First-principles data

At the transition-state theory on HSE06-D3(BJ)//r²SCAN+rVV10 level, tetrakis(ethylmethylamido)hafnium adsorbed on a full inhibitor layer of trimethoxy(propyl)silane (bound by Si(nPr)(OMe)3 + H* → SiC5H13O2* + CH4O; 2.8 per nm²), less one molecule per cell, on a-SiO$_2$ with a surface OH coverage of 4.1 per nm² (at a gas pressure of 10 Pa, in a 1.45 nm² simulation cell) (remark: not checked against measurements; crowded by its periodic images; one patch of a glass that a learned potential made; the slab has a lower form; with estimated vibrations) shows a log10 of the equilibrium fractional coverage by the intact molecule, ignoring reactions (250 °C) of -6.3. At the transition-state theory on optB88-vdW//r²SCAN+rVV10 level, MoCl5 adsorbed on a full inhibitor layer of ethanol (bound by EtOH + OH* → C2H5O* + H2O; 5.6 per nm²) on Cu$_2$O(100) model of the Cu native oxide, with 5.6 bridging OH sites per nm² (at a gas pressure of 10 Pa, in a 1.43 nm² simulation cell) (remark: not checked against measurements; the adsorbed precursor is ionized, so this holds only at about one per cell; with estimated vibrations) shows a log10 of the equilibrium fractional coverage by the intact molecule, ignoring reactions (400 °C) of -5.5.